Q: What does rVV10 give for triclinic C8H20Cu2I2N4S4 (P-1) (remark: doubtful)?
A: The hole effective mass (harmonic mean over directions) is 4.183 m_e.

Task: estimate the optB88-vdW result for anatase-type SnO2 (on the lattice of ZrO2).
Answer: hole effective mass (harmonic mean over directions) 4.709 m_e

Q: What does DFT-PBEsol give for rhombohedral MgCdZn2O4 (R3m)?
A: The hole effective mass (harmonic mean over directions) is 0.395 m_e.

Task: estimate the r2SCAN+rVV10 result for NaPb4Ta3O12 (Im-3m).
Answer: hole effective mass (harmonic mean over directions) 0.547 m_e

Q: What does DFT-r2SCAN give for CuVF6 (R-3) (remark: doubtful)?
A: The hole effective mass (harmonic mean over directions) is 1.223 m_e.

Q: What does DFT-PBEsol give for rhombohedral Zn3Al2S5Se (R3) (+1% biaxial strain in the (0001) plane)?
A: The hole effective mass (harmonic mean over directions) is 1.153 m_e, the median energy of optical excitations is 6.021 eV, the elastic strain energy is 0.981 meV atom⁻¹ and the half-trace of the in-plane stress tensor (compression negative) is 0.958 GPa.

Q: What does DFT (LDA) give for triclinic C6Al2Cl10N2S4 (P-1)?
A: The hole effective mass (harmonic mean over directions) is 2.332 m_e.

Q: What does MS1 give for monoclinic BeCuGaTe3 (Cc)?
A: The hole effective mass (harmonic mean over directions) is 0.244 m_e.

Task: estimate the GLLB-SC result for monoclinic Sn2HgZnS4 (Cm).
Answer: hole effective mass (harmonic mean over directions) 0.702 m_e

Q: What does DFT-PBEsol give for rhombohedral Al3B4N7 (R3m) (+1% uniaxial strain along [11-20], other dimensions held)?
A: The hole effective mass (harmonic mean over directions) is 1.055 m_e, the elastic strain energy is 1.072 meV atom⁻¹ and the uniaxial stress (tension positive) is 4.652 GPa.

Q: What does DFT-PBEsol give for tetragonal La5AgSe8 (I-4)?
A: The hole effective mass (harmonic mean over directions) is 1.233 m_e.

Q: What does vdW-DF2 give for triclinic C2H7N3S2 (P-1) (remark: doubtful)?
A: The hole effective mass (harmonic mean over directions) is 3.886 m_e.

Task: estimate the DFT-r2SCAN result for Cd5Be3S7Te (Cm).
Answer: hole effective mass (harmonic mean over directions) 0.571 m_e

Task: estimate the DFT (LDA) result for tetragonal Pb2SnHf3O9 (P4/mmm) (remark: doubtful).
Answer: hole effective mass (harmonic mean over directions) 0.459 m_e

Task: estimate the DFT-r2SCAN result for tetragonal Hg2GeSe4 (I-42m).
Answer: hole effective mass (harmonic mean over directions) 0.243 m_e and median energy of optical excitations 3.962 eV

Task: estimate the vdW-DF result for orthorhombic YSeCl (Pmmn) (remark: doubtful).
Answer: hole effective mass (harmonic mean over directions) 0.718 m_e